First-principles data

Na12HfO6 (space group R-3) / DFT (r2SCAN) / magnetic moment: 0.00 μB per atom
TbBiV₂W₂O₁₂ (space group P2₁, No. 4) / r2SCAN+U / E_f: -2.46 eV per atom
tricobalt phosphide (space group Pnma, No. 62) / DFT (r2SCAN) / theoretical density: 7.99 g/cc / energy above the convex hull of competing phases: 166 meV/atom / cohesion energy: 4.57 eV per atom / total DOS at the Fermi energy: 0.76 per eV per atom
(1 0 0) YSc₄O surface (space group Cmcm, No. 63) / r2SCAN+rVV10 / surface formation energy: 1.20 J/m2